First-principles data

Compound, Symmetry, Method, Shear modulus [GPa], Young's modulus [GPa]
Sr3PbSeS3, Pm-3m, r²SCAN+rVV10, 32, 81
SrCdO2, Pnma, r2SCAN meta-GGA, 50, 129
tetragonal Nb5Ge3, -, r2SCAN meta-GGA, 102, 260
Pd2Be3Si, R-3m, r2SCAN meta-GGA, 85, 220